Calculated properties

Q: What does HSE06 give for Ca on Hf's site next to interstitial H in monoclinic HfO2 (P21/c) (net spin 0 μB at charge +1 and 1 μB at charge 0, in a metastable form at charge 0) (remark: one charge is never the lowest (negative U); one vibration describes it poorly; from an extrapolated curve; such values missed their lab check)?
A: The Huang–Rhys factor on the q = +1 potential energy surface, starting from the q = 0 structure is 33.

Task: estimate the HSE06 result for the F_O-H_i complex in sapphire (aluminium oxide) (M_tot = 0 μ_B at q = +2, M_tot = 1 μ_B at q = +1, metastable state at q = +2) (remark: one charge is never the lowest (negative U); the pair isn't bound at some charges; one vibration describes it poorly; such values missed their lab check).
Answer: Huang–Rhys factor on the q = +2 potential energy surface, starting from the q = +1 structure 34, 1D effective phonon energy ħΩ, charge +2, +2/+1 CCD 137 meV, 1D effective phonon energy ħΩ, charge +1, +2/+1 CCD 70 meV and luminescence band width at 0 K for capture of a hole by the defect with charge +1 0.70 eV

Task: estimate the DD-r²SCAN result for Sn on Si's site next to a vacancy of Si in alpha-quartz SiO2 (P3221) (net spin 0 μB at charge -2 and 1 μB at charge -3) (remark: the same atoms are lower as another defect; a lower electronic state was found; it has rearranged away from the named sites; one charge is never the lowest (negative U); an unsure charge correction; one vibration describes it poorly; from an extrapolated curve; such values missed their lab check).
Answer: Huang–Rhys factor on the q = -3 potential energy surface, starting from the q = -2 structure 52